First-principles data

clean m-HfO2(-111), intact adsorbed TaCl5, coverage 0.76 per nm²; r2SCAN on r2SCAN+rVV10 geometries; vacuum-level shift upon adsorption (vs. the adsorbate-free surface) 0.75 eV
bare Si0.5Ge0.5(100), with buckled dimers (p(2×2)), intact adsorbed PH3, coverage 0.82 per nm²; r2SCAN on r2SCAN+rVV10 geometries (remark: one random arrangement of the alloy); vacuum-level shift upon adsorption (vs. the adsorbate-free surface) -0.70 eV
dried amorphous SiO2, with strained, exposed Si and 1.4 free OH per nm², intact adsorbed Ta(NMe2)5, coverage 0.69 per nm²; r2SCAN on r2SCAN+rVV10 geometries (remark: one small patch, and a learned potential made the glass; the surface is metastable, as it has a lower form; at best metastable, as a reacted form is lower); vacuum-level shift upon adsorption (vs. the adsorbate-free surface) -1.73 eV
clean GaAs(110), intact adsorbed SiH(NMe2)3, coverage 0.74 per nm²; r2SCAN on r2SCAN+rVV10 geometries; vacuum-level shift upon adsorption (vs. the adsorbate-free surface) -0.97 eV